Simulation summary

| formula | symmetry | case | method | remark | result |
|---|---|---|---|---|---|
| Si | Fd-3m | interstitial Mn at the 90° Shockley partial, Burgers vector 1/6⟨112⟩, line along ⟨110⟩, glide plane (111), core structure: glide set, with the double-period reconstruction, one defect per 15.4 Å of line | r²SCAN | this method missed its lab check | binding energy to the dislocation in charge state +1 (positive = attractive) 0.33 eV; binding energy to the dislocation in charge state +2 (positive = attractive) 0.28 eV; binding energy to the dislocation in charge state 0 (positive = attractive) 0.26 eV |
| freestanding (110)-oriented tetragonal Hf$_{0.5}$Zr$_{0.5}$O$_2$ (P42/nmc) thin film with a thickness of 6 cation layers | - | (hkl) relative to a 3.6 Å × 3.6 Å × 5.2 Å cell, planes alternately Hf and Zr, 3 O → 2 N, 1 times per face per 26 Å² cell | one-shot HSE06 on r²SCAN+rVV10 orbitals and geometries | not checked against measurements; it may have no barrier to the lower form; only metastable; the k-mesh can miss a band edge | E$_{vac}$ − E$_{CBM}$(bulk) at the surface with the higher vacuum level 3.06 eV; depth of the bulk conduction band minimum below vacuum on the lower-vacuum-level side 1.43 eV |
| sinoite (Si$_2$N$_2$O) | - | vanadium on the Si site, charge -1, spin 1, about C1 symmetry, nucleus: N with 2 Si at 1.67 Å and 1 V at 1.95 Å, 1.95 Å from the atom with the most spin | r²SCAN on HSE06 geometries | - | spin density integrated over the atom's Voronoi cell 0.033 electrons |
| monoclinic HfO$_2$ | P2$_1$/c | Sr on the Hf site next to Ta on the Hf site, charge state 0, total spin 1/2, approximate point group C1 | DD-PBE0 on HSE06 geometries | - | total net spin on hafnium atoms -0.03 electrons; total net spin on oxygen atoms 1.01 electrons; total net spin on strontium atoms 0.02 electrons; total net spin on tantalum atoms 0.00 electrons |
| reaction MoCl$_4$* → MoCl$_3$* + Cl* on Si-terminated tetragonal MoSi$_2$(112) precovered with 6.5 CH$_3$ per nm² | - | in-plane cell area 1.24 nm² | r²SCAN+rVV10//rev-vdW-DF2 | the same calculation in rev-vdW-DF2 missed its lab check on clean surfaces' barriers; the layer has a lower arrangement that the search missed; the surface itself rearranges; the layer rearranges into a higher form than its reference, and a lower one may exist; may include a further rebuilding of the surface | E$_{TS}$ relative to the gas-phase reactant -0.19 eV; ΔΔE_TS (covered − clean, each vs. gas phase) 2.50 eV |
| hydrolysis of the Sn–O bond in the SnO$_2$ cluster model Sn(OH)F$_2$-OSn(OH)$_3$ by H2O in aqueous solution | - | pure-water hydrolysis, 3 explicit water molecules added | ωB97M-V/C-PCM//B3LYP-D4 | this method missed its lab check; includes the metal's uptake of water; the metal may hold too few waters; forms with a further bridge, which can be much lower, were left out | Gibbs free energy of association of the separated reactants into the reactant complex at 25 °C -155.8 kJ/mol; ΔG$_{TS}$ relative to the free reactants for Sn–O bond scission at 25 °C -102.1 kJ/mol; free energy of the product complex with respect to the isolated reactants at 25 °C -120.3 kJ/mol |
| β-Si$_3$N$_4$(0001) surface terminated with 6.0 NH$_2$ and 6.0 NH per nm² | - | band of the wag of NH2 bonded to Hf and Si (the highest in wavenumber of 3 such; one mode per cell) at the reacting site after the step N-HfCl3* + N2H4 → N-HfCl2(NHNH2)* + HCl (earlier: HfCl4 binds at N-H and loses Cl as HCl), in-plane cell area of 1.5 nm² | GGA-PBEsol | not checked against measurements; the product may have lower forms | IR intensity per cell with the field normal to the surface 7.1 km/mol |
| diffusion of the pair of substitutional W and a vacancy on Al sites along the Σ5 (310)[001] symmetric tilt grain boundary in CsCl-type IrAl | - | - | RPBE | not checked against measurements; not relaxed in its magnetic state | defect segregation energy, E$_{seg}$, from the IrAl bulk to the boundary (negative for attraction) -1.29 eV |
| HfO2 on Si(001) | - | added F atom (bonded to 1 Si at 1.67 Å and 1 Hf at 2.66 Å with an angle of 119°; 0.5 Å into the amorphous HfO2 from the interface) at an O vacancy with added F (charge +1; 0.5 Å into the amorphous HfO2 from the interface) in a stack | HSE06 ΔSCF | atoms' shifts narrowly missed their lab check; one small model of the interface | F 1s BE (vs. Si VBM, calibrated to one measured peak) 686.02 eV |
| AlN(10-10) slab with each top Al terminated by a single NH$_2$ and each top N by a single H | - | N atom (bonded to 2 C and Hf) of intact adsorbed Hf(NMe2)4, at a coverage of 1.08/nm² | r²SCAN ΔSCF on r²SCAN+rVV10 geometries | not checked against measurements | N 1s XPS peak shift in binding energy, with N bonded to 2 C and one Hf in vapor-phase Hf(NMe2)4 set to zero -1.74 eV; initial-state N 1s binding energy shift (vs. N bound to 2 C and Hf in gaseous TDMAH) -0.91 eV; final-state contribution to the N 1s binding energy shift relative to N bonded to 2 C and Hf in gas-phase Hf(NMe2)4 -0.83 eV |
| amorphous oxide with a metal composition of In:Ga:Zn = 3:1:1 | - | hydroxyl's O at interstitial H (charge +1) | LAK with a full core hole on r²SCAN geometries | such values missed their lab check; a learned potential made the glass; some sites aren't minima in HSE06; some sites include a lasting rearrangement of the glass | O K-edge XAS centroid (528–548 eV, 1 eV broadening, calibrated to the measured ZnO peak, averaged over 32 sites) 539.32 eV; O K-edge absorption centroid (528–548 eV, 1 eV broadening, calibrated to the measured ZnO peak, minimum over 32 sites) 538.70 eV; highest O K-edge XAS centroid among 32 sites (528–548 eV window, 1 eV broadening, aligned to the experimental peak of ZnO) 539.98 eV; 1σ scatter in the centre of gravity of the oxygen K-edge absorption among 32 sites 0.28 eV; centre of gravity of the oxygen K-edge absorption spectrum in the range 528–548 eV (broadened by 1 eV, calibrated to the experimental ZnO peak), mean for the 5 sites with 2 In and 1 Zn nearest neighbours 539.36 eV; site-averaged O K-edge XANES centroid for O coordinated by 3 In (13 sites, range 528–548 eV, broadening 1 eV, aligned to the experimental ZnO peak) 539.25 eV |
| Ru(0001) with 0.25 ML of O in hcp hollows, (2×2) | - | band of the bend of CH bonded to two C and Ru (mixed with the C-C stretch of CH bonded to two C and Ru; the 5th highest in wavenumber of 7 such; 2 modes per cell) at the reacting site after the step RuCp2 → Ru(C5H5)* + C5H5*, in-plane cell area of 1.0 nm² | rev-vdW-DF2 | not checked against measurements; another conformer than in r2SCAN+rVV10; the product may have lower forms | IR intensity per cell with the field normal to the surface 0.0 km/mol |